Crystal & Space group & Case & Functional & Result \\
\hline
SrCa2F6 & I4/mmm & (100) surface, 7.8 Å film & HSE06@PBE & calculated electronic band gap 7.6 eV \\
ordered Rb$_{0.5}$K$_{0.5}$Cl & P4/mmm & copper replacing potassium (CuK), 1/8 substitution & LDA & calculated maximum gap around the Fermi energy 2.692 eV; calculated energy gap between occupied and unoccupied states 2.692 eV \\
RhCo & P-6m2 & (11-20) surface, 5.2 Å film & PBEsol & average nearest-neighbor distance 2.435 Å; geometric slab thickness excluding atomic radii 3.947 Å; shortest interatomic distance 2.387 Å \\
CaF2 & - & (111) film, about 13 Å thick, with Cl for the outermost F & PBE & calculated direct band gap 5.524 eV \\
HfTaNbN$_3$ & Cm & - & PBE & average volume per atom 11 Å³ per atom \\
L10 AuCu (110) & P4/mmm & 6.1 Å thick layer & LDA & electronic density of states near the Fermi level (within about 0.2 eV) 0.322 states/eV per atom \\
Ba2PCl & R-3m & (11-20) surface, 4.6 Å film & PBEsol & surface energy σ 0.5 J/m2 \\
In$_2$GaN$_3$ (11$\bar{2}$0) & P3m1 & 5.1 Å thick layer & PBE+D3(BJ) & calculated direct band gap 0.651 eV \\